DFT results

layered hexagonal Zn0.67Mg0.33O, held flat, with Al substituted on 4.17% of cation sites and 2.08% of cation sites left vacant for charge compensation, zero external stress, random alloy modelled by one Zn29Mg16Al2O48 SQS by HSE06 on r2SCAN+rVV10 geometries (remark: not checked against measurements) → energy difference from the wurtzite phase, E − E_wurtzite 51.4 meV per formula unit
sphalerite-type Al0.75Sc0.25N with As on 4.17% of the anion positions, zero external stress, random alloy modelled by one Al36Sc12N46As2 SQS by r2SCAN (remark: not checked against measurements) → energy difference from the wurtzite phase, E − E_wurtzite 105.5 meV per formula unit
sodium and yttrium co-doped zinc blende ZnO, 4.17 at.% Na and 4.17 at.% Y on the cation sublattice, zero external stress, random alloy modelled by one Zn44Na2Y2O48 SQS by HSE06 on r2SCAN+rVV10 geometries (remark: not checked against measurements) → energy difference from the wurtzite phase, E − E_wurtzite 39.2 meV per formula unit
Be/O co-substituted B1-Al0.75Sc0.25N (Be on 8.33% of cation sites, O on 8.33% of anion sites), zero external stress, random alloy modelled by one Al32Sc12Be4N44O4 SQS by LDA (remark: the same calculation in r2SCAN+rVV10 missed its lab check) → energy difference from the wurtzite phase, E − E_wurtzite 64.1 meV per formula unit
zinc blende Al0.75Sc0.25N with C on 4.17% of the anion sites and O on 4.17% of the anion sites, zero external stress, random alloy modelled by one Al36Sc12C2N44O2 SQS by HSE06 on r2SCAN+rVV10 geometries (remark: not checked against measurements) → energy difference from the wurtzite phase, E − E_wurtzite 120.3 meV per formula unit
rock salt ZnO with Si on 2.08% of the cation sites and compensating vacancies on 2.08% of the cation sites, stress-free, one quasi-random Zn46SiO48 cell by HSE06 on r2SCAN+rVV10 geometries (remark: the same calculation in r2SCAN+rVV10 missed its lab check) → energy difference from the wurtzite phase, E − E_wurtzite 231.3 meV per formula unit
NaCl-type ZnS with Mg substituting 8.33% of the cations, zero external stress, random alloy modelled by one Zn44Mg4S48 SQS by LDA (remark: the same calculation in r2SCAN+rVV10 missed its lab check) → energy difference from the wurtzite phase, E − E_wurtzite 476.9 meV per formula unit
zinc blende Al0.75Sc0.25N with Si on 4.17% of the cation sites and C on 4.17% of the anion sites, stress-free, one quasi-random Al34Sc12Si2C2N46 cell by LDA (remark: not checked against measurements) → energy difference from the wurtzite phase, E − E_wurtzite 92.3 meV per formula unit